rev-vdW-DF2 run on Q³ α-cristobalite SiO2(101) surface (4.9 SiOH nm⁻²), band of the O-H stretch of weakly hydrogen-bonded OH bonded to Si (the higher in wavenumber of 2 such; one mode per cell) at the reacting site before the step O-HfI3* + H2S → O-HfI2(SH)* + HI (earlier: HfI4 binds at O-H and loses I as HI), cell area 1.6 nm² finished: average length of the bonds undergoing the stretching vibration = 0.974 angstrom